Computed values

AlPS$_4$ (space group P222, orthorhombic) / r²SCAN+rVV10 / net spin moment 0.0 μB per atom
Li$_2$Ba$_3$Cd$_2$S$_6$ (lithium barium cadmium sulfide) (space group P$\bar{3}$m1, trigonal) / r²SCAN+rVV10 / net spin moment 0.0 μB per atom
Fe2GeO4 (space group Fd-3m) / r²SCAN+rVV10 / net spin moment 1.1 μB per atom
LiMnC$_2$O$_6$ (space group P$\bar{1}$, triclinic) / r²SCAN+U (remark: the magnetic order is undecided) / net spin moment 0.0 μB per atom
YO$_2$H (space group Cmc2$_1$, orthorhombic) / r²SCAN+rVV10 / net spin moment 0.0 μB per atom
LiGaBr$_4$ (lithium gallium bromide) (space group P2$_1$/c, monoclinic) / HSE06+D3 / net spin moment 0.0 μB per atom
VIr$_3$ intermetallic (space group I4/mmm, tetragonal) / PBE / net spin moment 0.0 μB per atom
Ni$_3$AuAs$_8$ (nickel gold arsenide) (space group R$\bar{3}$, rhombohedral) / r2SCAN / net spin moment 0.0 μB per atom
Sc$_2$Rh$_5$BeB$_2$ (scandium rhodium beryllium boride) (space group P4/mbm, tetragonal) / PBE / net spin moment 0.0 μB per atom
TlGdBr$_6$ (thallium gadolinium bromide) (space group F222, orthorhombic) / r²SCAN+rVV10 / net spin moment 0.0 μB per atom
K$_2$CuAlC$_6$ (potassium copper aluminum carbide) (space group Imma, orthorhombic) / r2SCAN / net spin moment 0.0 μB per atom
Mn$_3$VO$_6$ (manganese vanadium oxide) (space group Ia$\bar{3}$, cubic) / r²SCAN+U / net spin moment 1.4 μB per atom
Ag$_2$K$_2$GeSe$_4$ (space group C2/c, monoclinic) / r2SCAN / net spin moment 0.0 μB per atom
Sr$_2$Lu$_6$O$_{11}$ (strontium lutetium oxide) (space group P1, triclinic) / HSE06 / net spin moment 0.0 μB per atom
TiSi$_2$S$_4$Br$_3$ (space group Imma, orthorhombic) / r2SCAN (remark: the magnetic order is undecided) / net spin moment 0.0 μB per atom
delafossite ScAgO$_2$ / r²SCANh / net spin moment 0.0 μB per atom
Cu$_3$OCl$_4$ (space group P2/c, monoclinic) / rev-vdW-DF2 / net spin moment 0.0 μB per atom
ZnNi$_{2}$Fe$_{2}$B$_{4}$ (space group Immm) / r2SCAN / net spin moment 0.4 μB per atom
Ce$_6$CoSi$_3$ (cerium cobalt silicide) (space group Immm, orthorhombic) / r2SCAN / net spin moment 0.5 μB per atom
Cu3Ni2SbO6 (space group C2/m) / r2SCAN / net spin moment 0.0 μB per atom
K2AgVCl6 (space group C2/m) / r²SCAN+rVV10 (remark: the magnetic order is undecided) / net spin moment 0.2 μB per atom
YAgMnBr6 (space group Pnn2) / r²SCAN+U+rVV10 / net spin moment 0.0 μB per atom
Co$_8$PdS$_8$ (cobalt palladium sulfide) (space group Fm$\bar{3}$m, cubic) / r2SCAN (remark: the magnetic order is undecided) / net spin moment 0.0 μB per atom
ZrTiAs (zirconium titanium arsenide) (space group I4/mmm, tetragonal) / PBE / net spin moment 0.0 μB per atom